Within PBEsol on r2SCAN geometries, slip by 1/3[-12-10] on (10-10) in SiC (P63mc) (between atomic planes 0.89 Å apart, between its closer planes) (remark: not checked against measurements) is found to have an unstable stacking fault energy γ_usf with relaxation only normal to the slip plane of 4285 mJ/m².

Within transition-state theory with Eckart tunneling on PBE0-D3(BJ)//ωB97X-D3(BJ), the gas-phase abstraction Pt(acac)2 + H → Pt(CH3C(O)CHC(CH2)O)(acac) + H2 (acac: acetylacetonate) (remark: not checked against measurements) is found to have a log₁₀ of the rate coefficient in cm³ molecule⁻¹ s⁻¹ at 100 °C in the high-pressure limit of -12.2, a log₁₀ of the rate coefficient in cm³ molecule⁻¹ s⁻¹ at 200 °C in the high-pressure limit of -11.8, a log₁₀ of the rate coefficient in cm³ molecule⁻¹ s⁻¹ at 300 °C in the high-pressure limit of -11.5 and a log₁₀ of the rate coefficient in cm³ molecule⁻¹ s⁻¹ at 400 °C in the high-pressure limit of -11.2.